Simulation summary

MnNa2RbS4 in I-42m, #121 / r2SCAN+rVV10 shifted to the HSE06 gap / calculated absorption onset relative to the band gap: 0.12 eV / threshold energy for direct absorption of 10 per micrometer: 2.22 eV / absorption coefficient at 589 nm from direct transitions: 5.1 per μm / limiting efficiency of a 0.5-micrometre-thick solar cell based on the direct absorption spectrum: 21.4 %
NO5Pu3 in C2/c, #15 / r2SCAN meta-GGA / calculated full band gap of the gapped spin channel: 2.71 eV
BaCa2Mg2 in P4/mbm / r2SCAN meta-GGA / magnitude of e²qQ/h at the Ca site: 1.37 MHz / frequency of the uppermost Ca NQR line: 0.269 MHz / EFG tensor eigenvalue Vzz for Mg: -0.11 ×10²¹ V/m² / electric field gradient asymmetry η at the magnesium nucleus: 0.01 / magnitude of e²qQ/h at the Mg site: 0.538 MHz / frequency of the uppermost Mg NQR line: 0.161 MHz
LaNi2Si3 in I4/mmm, #139 / r2SCAN meta-GGA / g(EF): 0.51 per eV per atom
Pd2Te2Y7 in Imm2, #44 / r2SCAN meta-GGA / g(EF): 0.73 per eV per atom
Ag2LaMg5 in Immm, #71 / r2SCAN meta-GGA / elastic constant C44: 14.8 GPa / elastic constant C55: 33.7 GPa / elastic constant C66: 37.0 GPa
TiIrAu in C2/m / r2SCAN meta-GGA / absorption cross section per unit volume of a small sphere in water from 400 to 700 nm: 9.8 μm²/μm³ / absorption cross section per unit volume of a small sphere in water from 700 to 1350 nm: 3.7 μm²/μm³
Ge2Mn2Zr in I4/mmm, #139 / r2SCAN meta-GGA / Re(ε) at 633 nm: 2.4 / imaginary relative permittivity (2nk) at 633 nm: 19